First-principles data

Compound  Space group  Case  Theory  Result
ScWMo4  C2/m  +2% uniaxial strain along [001]  r²SCAN  cell volume per atom 16 Å³ per atom
LiAs3O8  C2/m  -3% biaxial strain in the (001) plane  GW (G0W0@HSE06)  computed bandgap energy 5.1 eV